Calculated properties

crystal & system & theory & remark & theoretical band-gap energy (counting any defect levels) [eV] \\
\hline
6.25 cat.% Al-doped HfO₂ in the m-phase (P21/c) with 1.56% of its O sites vacant for charge balance and the dopants progressively filling adjoining cation layers perpendicular to the b direction of the ferroelectric cell & fully relaxed Hf₃₀Al₂O₆₃ supercell & HSE06 on r2SCAN+rVV10 geometries & not checked against measurements & 5.45 \\
tetragonal (P42/nmc) phase of Hf₀.₅Zr₀.₅O₂ doped with B on 12.5% of cation sites, with 3.12% of the O sites vacant for charge compensation & relaxed lattice parameters and positions (zero stress), one Hf₁₄Zr₁₄B₄O₆₂ SQS, no configurational averaging & HSE06 on r2SCAN+rVV10 geometries & not checked against measurements; the tetragonal cell is distorted, and is tetragonal only on average & 4.68 \\